{"compound": "Au3Tl2Te2", "space_group": "C2/m, No. 12", "method": "r²SCAN+rVV10", "atomic volume [Å³/atom]": 27.9}
{"compound": "Mn2RhAu", "space_group": "I4/mmm", "method": "r²SCAN", "atomic volume [Å³/atom]": 14.9}
{"compound": "MnPtO4", "space_group": "I41md, No. 109", "method": "GGA-PBEsol", "magnetization M [μB/atom]": 0.00}
{"compound": "(C2H3NCl2)(C3N3Cl3)(Cl2)", "space_group": "P1, No. 1", "method": "r²SCAN+D4", "formation energy [eV per atom]": -0.08}
{"compound": "CrSbO4", "space_group": "P21/c", "method": "r²SCAN+U", "maximum atomic magnetic moment μ_max [μB]": 2.43, "μ0M [T]": 0.00, "E(lowest non-FM order) − E(FM) [meV per magnetic atom]": -8.5}
{"compound": "LiAgTe", "space_group": "P4/nmm, No. 129", "method": "HSEsol", "magnetization M [μB/atom]": 0.00}
{"compound": "Mg(BF4)Br", "space_group": "C2/c, No. 15", "method": "the RPA on the volume (on PBEsol's orbitals)", "equilibrium volume V0 within the random phase approximation (RPA) [Å³/atom]": 15.25}
{"compound": "Ce2FeReN6", "space_group": "P21/c", "method": "r²SCAN", "magnetization M [μB/atom]": 0.22}
{"compound": "spodiosite-type Ca2CrO4Cl", "method": "r²SCAN+U", "remark": "the magnetic order is undecided", "maximum atomic magnetic moment μ_max [μB]": 0.76, "μ0M [T]": 0.10, "E(lowest non-FM order) − E(FM) [meV per magnetic atom]": 0.0}
{"compound": "Zr5SnSb3", "space_group": "Amm2", "method": "r²SCAN", "mass per unit volume [g/cm^3]": 7.79, "decomposition energy (negative if stable) [meV/atom]": 36, "cohesive energy of the solid [eV per atom]": 5.13, "N(EF) [per eV per atom]": 0.60}
{"compound": "antiperovskite Ca3PbO", "method": "HSE", "calculated minimum direct energy gap [eV]": 0.41}
{"compound": "Ba2BeBiN", "space_group": "P42/m, No. 84", "method": "r²SCAN+rVV10", "atomic volume [Å³/atom]": 39.4}
{"compound": "Sr3Ir2O9", "space_group": "Cm", "method": "r²SCAN", "mass per unit volume [g/cm^3]": 7.39, "cohesive energy of the solid [eV per atom]": 5.12}
{"compound": "Cs3NiBr5", "space_group": "I4/mcm, No. 140", "method": "GGA-PBE", "formation energy [eV per atom]": -1.32}
{"compound": "BaNbO2N", "space_group": "Pmc21, No. 26", "method": "r²SCANh", "formation energy [eV per atom]": -2.56}
{"compound": "Li2V(PO4)F2", "space_group": "Pc, No. 7", "method": "r²SCAN+U", "atomic volume [Å³/atom]": 10.4}
{"compound": "A15 V3Sn", "system": "no spin", "method": "r²SCAN", "mass per unit volume [g/cm^3]": 7.50, "cohesive energy of the solid [eV per atom]": 4.42, "N(EF) [per eV per atom]": 1.425}
{"compound": "Pb4HgS5", "space_group": "C2/m, No. 12", "method": "r²SCAN+rVV10", "magnetization M [μB/atom]": 0.00}
{"compound": "Tl2S", "space_group": "Fd-3m", "method": "r²SCAN+rVV10", "magnetization M [μB/atom]": 0.00}
{"compound": "BaCaSc2O5", "space_group": "P4/mmm, No. 123", "method": "GGA-PBE", "formation energy [eV per atom]": -3.17}
{"compound": "Sr3Tm4O9", "space_group": "R3, No. 146", "method": "r²SCAN", "atomic volume [Å³/atom]": 15.4}
{"compound": "CaMgSiO4 olivine", "method": "HSE", "calculated minimum direct energy gap [eV]": 6.52, "mass per unit volume [g/cm^3]": 3.05, "decomposition energy (negative if stable) [meV/atom]": -17, "measured": "density = 3.047 g/cm³ (298 K)"}
{"compound": "CrVO3", "space_group": "R-3, No. 148", "system": "double counting: fixed, kelvin: 600", "method": "PBEsol+DMFT at 600 K with a fixed double counting, paramagnetic", "largest persistent on-site moment along one axis in the paramagnetic DMFT solution [μB]": 2.9, "maximum DMFT instantaneous local moment √⟨m_z²⟩ [μB]": 3.06}
{"compound": "LiBeBO3", "space_group": "P-1, No. 2", "method": "GGA-PBE", "magnetization M [μB/atom]": 0.00}